{"compound": "SnSi4GeC4", "space_group": "Cm", "method": "DFT (PBE)", "V/N [Å3/atom]": 13.3}
{"compound": "K2PdAs2", "space_group": "Cmcm", "method": "DFT (PBE)", "V/N [Å3/atom]": 29.3}